crystal	space group	case	method	remark	result
SnSi5	Imm2	(010) surface, 5.9 Å film, hydrogen-capped	DFT (LDA)	-	electron affinity 3.3 eV
SrSbBr(100) surface	Fdd2	4.9 Å film	DFT-PBE	doubtful: the cells may differ in a second way, such as a distortion that only some of them made, so their differences needn't come from the stated change	calculated band gap 0.4 eV
GaB3As3Sb	Pmm2	neutral v_B defect (site 2 of 3), 32-atom cell, from the pure elements	DFT-PBEsol	-	formation energy 0.3 eV
L1₁-ordered PtCu(10-10) surface	-	3.9 Å film	PET-MAD-S 1.6 (machine-learned potential)	-	surface energy 2.0 J/m2
Bi3As5	R3m	Ge substituting for As (next to 3 Bi), 5% Ge	DFT-PBE	-	calculated gap between filled and empty levels 0.000 eV
Zr3Si3N8	R3	B_Si defect, 1 in 6	HSE06@PBE	-	calculated widest gap near the Fermi level 2.250 eV; calculated gap between filled and empty levels 0.979 eV; net spin moment of the cell 1 μB; largest spin moment on one atom 0.199 μB
δ-Ni2Al3(0001) surface	-	19.7 Å film	DFT (LDA)	-	surface energy 1.9 J/m2
MnO	R-3m	F substituting for O, 1 in 14	DFT-PBE	doubtful	net spin moment of the cell 0.001 μB; largest spin moment on one atom 4.006 μB
HfNi	-	film with its surfaces parallel to the (001) planes, about 8 Å thick, with Zr for the outermost Hf	DFT-PBEsol	-	mean distance to the nearest neighbour 2.549 Å; height between the outermost atoms 5.914 Å; distance from a replaced site to the nearest atom of the rest of the film 2.566 Å
W2Mo5	C2/m	-	EAM (force field)	-	shear modulus (Hill average) 132.8 GPa; Young's modulus (Hill average) 346.7 GPa; Poisson's ratio (Hill average) 0.305; longitudinal speed of sound in a polycrystal 6.097 km/s; transverse speed of sound in a polycrystal 3.228 km/s; elastic Debye temperature 428.3 K
CoAl7	P-1	Mn_Co defect, 1 in 4	DFT-PBEsol	-	lattice constant a 2.820 Å; lattice constant b 4.726 Å; lattice constant c 9.108 Å; mean distance from the doped site to its 12 nearest neighbours 2.722 Å; change in volume per atom 0.591 %
wurtzite AlP(10-10) surface	-	6.7 Å film	PET-MAD-S 1.6 (machine-learned potential)	-	surface energy 0.9 J/m2